Calculated properties

crystal, case, theory, remark, result
β-Si3N4(0001) surface with 6.0 NH2 groups and 6.0 NH groups per nm², "etch step (*N)2Si(OH)2 + HF(g) → (*N)SiF(OH)2 + *NH (HF breaking the Si-N back bond; once the site has reacted with 1 H2O; the site also has a dative bond to *NH2), periodic slab with a lateral area of 1.50 nm²", transition-state theory on HSE06-D3(BJ)//r²SCAN+rVV10 with a CCSD(T) cluster correction, r2SCAN+rVV10 missed its lab check on barriers; a higher saddle may lie on the way; a lower path may exist; includes the relief of any strain from the step before, "common logarithm of the rate in s⁻¹ per empty site for crossing the barrier from the gas at 1 Torr and 250 °C -4.1; common logarithm of the rate in s⁻¹ per empty site for crossing the barrier from the gas at 1 Torr and 600 °C -1.3; log10 of the forward rate constant (s⁻¹) at 25 °C, starting from the adsorbed reactant -10.4; log10 of the forward rate constant (s⁻¹) at 250 °C, starting from the adsorbed reactant -0.5; log10 of the forward rate constant (s⁻¹) at 600 °C, starting from the adsorbed reactant 4.8"
SiCl2CH2CHCH2(a) → SiClCH2CHCH2(a) + Cl(a) on CoSi2(110)-Co/Si, -, harmonic transition-state theory on rev-vdW-DF2, this method missed its lab check on barriers; the surface itself rearranges, "lg(k_rev/s⁻¹) at 300 °C, site-normalised, unit coverages 12.6"